Formula, Symmetry, experiment, Functional, Remark, Formation energy [eV per atom]
Zr3PtCu2Al3, P-62m, -, r²SCAN, -, -0.7
tetragonal NbRuCu, "I4mm, #107", -, HSE, doubtful: it includes the strain energy of another functional's geometry, -0.2
orthorhombic Au3Ga2Al, "Pmmn, #59", -, N12, doubtful: it includes the strain energy of another functional's geometry, -0.2
hexagonal ScPdSn, "P-62m, #189", -, MS2, -, -0.9
BaSr3Ca4Bi4S2, Amm2, -, PET-OMAD-S (machine-learned potential), -, -1.3
orthorhombic Pb2SiO4, "Pnma, #62", "Pb2SiO4 (phase not stated): formation enthalpy = -312.7 kcal/mol, or -1.937 eV/atom (298 K)", r²SCAN, -, -2.1
orthorhombic ScPdGa, "Pnma, #62", -, HSE, doubtful: it includes the strain energy of another functional's geometry, -1.0
tetragonal PtAu5Ag4, "P4/mmm, #123", -, DFT-LDA, doubtful: it includes the strain energy of another functional's geometry, 0.0